cubic Ca3LaP3 (calcium lanthanum phosphide) (P213, #198) by r2SCAN meta-GGA -> rms vibrational amplitude of calcium along a single axis at T = 0 K 0.053 Å, rms vibrational amplitude of lanthanum along a single axis at T = 0 K 0.037 Å, rms vibrational amplitude of phosphorus along a single axis at T = 0 K 0.054 Å
orthorhombic Sc3CoC4 (scandium cobalt carbide) (Immm, #71) by r2SCAN meta-GGA -> rms vibrational amplitude of scandium along a single axis at T = 298 K 0.058 Å, rms vibrational amplitude of cobalt along a single axis at T = 298 K 0.058 Å, rms vibrational amplitude of carbon along a single axis at T = 298 K 0.064 Å
monoclinic K3NdAs2S8 (C2/c, #15) by r2SCAN+rVV10 -> constant-volume specific heat (Cv, 298 K) 0.478 kJ/(kg K)
orthorhombic Cd4OS3 (Pmn21, #31) by r2SCAN meta-GGA -> rms displacement of Cd along the a axis at 298 K 0.128 Å, rms displacement of Cd along the b axis at 298 K 0.129 Å, u_rms,∥c(Cd, 298 K) 0.136 Å, rms displacement of O along the a axis at 298 K 0.109 Å, rms displacement of O along the b axis at 298 K 0.111 Å, u_rms,∥c(O, 298 K) 0.116 Å
orthorhombic YO(NO3) (Pcca, #54) by r2SCAN+rVV10 and r2SCAN -> dominant Raman mode frequency 1064 cm^-1, integrated intensity of the strongest Raman line as a percentage of the total 23, Raman efficiency of the strongest peak 160 ×10⁻⁹ per cm per sr, Raman scattering efficiency dS/dΩ summed over all modes 680 ×10⁻⁹ per cm per sr, average high-frequency dielectric constant ε_∞ 3.32
tetragonal In2GeSe (I-42d, #122) by r2SCAN+rVV10 -> α_V/3 at 1000 K 7.4 ppm/°C, α_V/3 at 1300 K 7.4 ppm/°C
tetragonal Ca5As3F (I4/mcm, #140), free carriers (electrons) by r2SCAN with spin–orbit coupling -> peak τ-scaled power factor σS²/τ at room temperature 11 ×10¹⁰ W/(m K² s), peak τ-scaled power factor σS²/τ at 600 K 29 ×10¹⁰ W/(m K² s), peak τ-scaled power factor σS²/τ at 900 K 42 ×10¹⁰ W/(m K² s)
orthorhombic Cu3ScO6 (copper scandium oxide) (Cmmm, #65) by r2SCAN meta-GGA -> calculated minimum direct energy gap 0.47 eV